{"formula": "copper at the (001) twist boundary (Σ5) of fcc rhodium", "case": "substitutional (Rh replaced), solute loading 1.38 atoms per nm²", "xc": "DFT-r2SCAN", "minimum Cu-Rh distance [Å]": 2.45, "Bader partial charge on the Cu solute [e]": 0.21, "extra boundary-normal displacement of the grains compared with the clean boundary (positive = expansion) [Å]": -0.02}